At the r2SCAN+rVV10 level, EtSH adsorbed on AlN(0001), with NH2 on three in four of the top Al atoms and NH3 on the rest (non-dissociative adsorption, θ = 1.00 nm⁻²) (remark: not checked against measurements; the slab has an unscreened polarization field) shows an E_ads (negative for stable adsorption) of -0.39 eV. At the rev-vdW-DF2 level, Ir(111) with adsorbed InCl3 and no other surface species or termination layer (non-dissociative adsorption, θ = 0.98 nm⁻²) (remark: the same calculation in r2SCAN+rVV10 missed its lab check; counts from the monomer, though the vapour can be largely dimers; at best metastable, as a reacted form is lower in r2SCAN+rVV10) shows an E_ads (negative for stable adsorption) of -2.51 eV.